Simulation summary

Hg$_2$OCl (C2/m, monoclinic) | r2SCAN+rVV10 | magnetization M 0.00 μB/atom
CaMgHg (Pnma, orthorhombic) | DFT-r2SCAN | magnetization M 0.00 μB/atom
RbLi3S2 (C2/m) | DFT-r2SCAN | magnetization M 0.00 μB/atom
Cs2S2O3·H2O (C2/m) | r2SCAN+rVV10 | magnetization M 0.00 μB/atom
Ca$_3$H(BH$_4$)$_2$As (P2$_1$, monoclinic) | DFT-r2SCAN | magnetization M 0.00 μB/atom
SrSnS3 (Pnma) | r2SCAN+rVV10 | magnetization M 0.00 μB/atom
Li4CuSbO5 (No. 12) | DFT-r2SCAN | magnetization M 0.00 μB/atom
NaSbS$_2$ (sodium antimony disulfide) (R-3m, rhombohedral) | DFT-r2SCAN | magnetization M 0.00 μB/atom
RbLuHfO$_4$ (P2/m, monoclinic) | r2SCAN+rVV10 | magnetization M 0.00 μB/atom
Na$_2$RhH$_3$ (Immm, orthorhombic) | DFT-r2SCAN | magnetization M 0.00 μB/atom
KLuCdPo$_3$ (Cmcm, orthorhombic) | r2SCAN+rVV10 | magnetization M 0.00 μB/atom
La$_3$Al$_2$Ge$_2$ (Immm, orthorhombic) | DFT-r2SCAN | magnetization M 0.00 μB/atom
CdSe2O5 (C2/c) | DFT-r2SCAN | magnetization M 0.00 μB/atom
Nb$_4$PN$_2$Cl$_2$ (R3m, rhombohedral) | DFT-PBE | magnetization M 0.00 μB/atom
K$_4$Zn$_4$BiP$_3$ (Cm, monoclinic) | r2SCAN+rVV10 | magnetization M 0.00 μB/atom
WI$_4$F$_2$ (C2/m, monoclinic) | r2SCAN+rVV10 | magnetization M 0.00 μB/atom
NaAlF$_4$ (sodium tetrafluoroaluminate) (C2, monoclinic) | DFT-PBEsol | magnetization M 0.00 μB/atom
CaBiI (P4/nmm, tetragonal) | rev-vdW-DF2 | magnetization M 0.00 μB/atom
Ti$_2$WS$_8$ (Pm, monoclinic) | r2SCAN+rVV10 | magnetization M 0.00 μB/atom
Sr$_2$H$_3$I (P-3m1, trigonal) | r2SCAN+rVV10 | magnetization M 0.00 μB/atom
ordered K$_{0.25}$Na$_{0.75}$Cl (Pm-3m, cubic) | DFT-r2SCAN | magnetization M 0.00 μB/atom
Na2SnI4 (C2/m) | DFT-r2SCAN | magnetization M 0.00 μB/atom
TiAs$_2$S$_2$ (R-3m, rhombohedral) | PBE+D3 | magnetization M 0.00 μB/atom
CsPtTlP$_2$ (Cmcm, orthorhombic) | r2SCAN+rVV10 | magnetization M 0.00 μB/atom
NaCu$_2$NbS$_4$ (P-42m, tetragonal) | r2SCAN+rVV10 | magnetization M 0.00 μB/atom
CoNiBeSi (R-3m, rhombohedral) | DFT-r2SCAN | magnetization M 0.27 μB/atom
Sc$_3$Ti$_2$N$_5$ (I4/mmm, tetragonal) | DFT-r2SCAN | magnetization M 0.00 μB/atom
Y2SiCl2 (R-3m) | r2SCAN+rVV10 | magnetization M 0.00 μB/atom
BaSb$_2$Te$_5$ (P4/mmm, tetragonal) | DFT-r2SCAN | magnetization M 0.00 μB/atom
KNa2(BF4)F2 (I-4m2) | r2SCAN+rVV10 | magnetization M 0.00 μB/atom
LaCd$_2$Al$_2$ (I4/mmm, tetragonal) | DFT-PBEsol | magnetization M 0.00 μB/atom
ThOs$_3$Al$_2$ (P6/mmm, hexagonal) | DFT-r2SCAN (remark: the magnetic order is undecided) | magnetization M 0.00 μB/atom